{"formula": "orthorhombic ScLaO3", "sg": "No. 62", "xc": "r2SCAN with independent particles and HSE06's gap, where absorption reaches 1 per μm", "photon energy at which the absorption coefficient reaches 1 μm⁻¹ [eV]": 6.05}
{"formula": "W3Bi2O12", "sg": "No. 14", "case": "gap: HSE06, wavelength: 589, thickness: 500", "xc": "r2SCAN with independent particles and HSE06's gap, where absorption reaches 1 per μm", "remark": "by direct transitions alone, 0.06 eV above the indirect gap", "photon energy at which the absorption coefficient reaches 1 μm⁻¹ [eV]": 4.51}
{"formula": "IrAgF7", "sg": "No. 62", "case": "gap: own, wavelength: 589, thickness: 500", "xc": "r2SCAN with independent particles and r2SCAN0's gap, where absorption reaches 1 per μm", "remark": "by direct transitions alone, 0.03 eV above the indirect gap", "photon energy at which the absorption coefficient reaches 1 μm⁻¹ [eV]": 3.13}
{"formula": "chalcopyrite CuGaS2", "sg": "I-42d", "xc": "r2SCAN+rVV10 with independent particles and HSE06's gap, where absorption reaches 1 per μm", "photon energy at which the absorption coefficient reaches 1 μm⁻¹ [eV]": 2.32}
{"formula": "elpasolite GaKRb2F6", "sg": "No. 225", "xc": "r2SCAN with independent particles and HSE06's gap, where absorption reaches 1 per μm", "remark": "0.39 eV above the gap", "photon energy at which the absorption coefficient reaches 1 μm⁻¹ [eV]": 8.85}
{"formula": "Ti2BaO5", "sg": "No. 5", "case": "gap: HSE06, wavelength: 589, thickness: 500", "xc": "r2SCAN+rVV10 with independent particles and HSE06's gap, where absorption reaches 1 per μm", "remark": "by direct transitions alone, 0.76 eV above the indirect gap", "photon energy at which the absorption coefficient reaches 1 μm⁻¹ [eV]": 4.41}
{"formula": "Ac3TlO6", "sg": "No. 36", "xc": "r2SCAN with independent particles and HSE06's gap, where absorption reaches 1 per μm", "remark": "by direct transitions alone, 0.20 eV above the indirect gap", "photon energy at which the absorption coefficient reaches 1 μm⁻¹ [eV]": 3.13}
{"formula": "AlKSb4", "sg": "No. 62", "case": "gap: own, wavelength: 589, thickness: 500", "xc": "r2SCAN+rVV10 with independent particles and r2SCAN+rVV10's gap, where absorption reaches 1 per μm", "photon energy at which the absorption coefficient reaches 1 μm⁻¹ [eV]": 0.62}
{"formula": "Nb2Ba2O7", "sg": "No. 2", "case": "gap: G0W0, wavelength: 800, thickness: 500", "xc": "r2SCAN with independent particles and G0W0's gap, where absorption reaches 1 per μm", "remark": "by direct transitions alone, 0.05 eV above the indirect gap", "photon energy at which the absorption coefficient reaches 1 μm⁻¹ [eV]": 6.98}